Compound, Symmetry, System, Method, Remark, Result
PtNi₃Si₄, #6, "Pd-on-Ni substitution (site 3 of 3), 8.33% Pd substitution", PBE, -, "a-axis length 5.295 angstrom; b-axis length 3.453 angstrom; unit-cell edge length c 5.786 angstrom; ⟨dNN⟩ (dopant site, 10-fold coordination) 2.613 angstrom; lattice volume change on a per-atom basis 1.417 %"
TaWMo₂, #225, "neutral missing Mo atom, pure-element reservoirs, 32-atom supercell", MACE-MPA-0 (machine-learned potential), -, formation enthalpy 3.55 eV
ordered W₀.₅Mo₀.₅Al₅, #149, "neutral missing Al atom (site 3 of 5), 36-atom host supercell", PBEsol, -, N(E) within ~0.4 eV of EF 0.284 states/eV per atom
Ge₂Sn(112̄0) surface, #164, "hydrogen-terminated film, 4.3 Å thick", PBE, -, electron affinity χ 3.46 eV
Al₂Ga₃BN₆, #156, -, PBEsol, -, electron effective mass 0.27 m0
TiNi2Al3, P-3m1, "(10-10) surface, 9.7 Å film", LDA, -, work function Φ 4.17 eV
VF₄, -, ultrathin sheet, PBEsol, -, largest local magnetic moment (spin contribution) 1.072 μ_B
NaTh₃, #221, "K-on-Na substitution, 1 out of 8", PBEsol, doubtful, substitutional energy 1.23 eV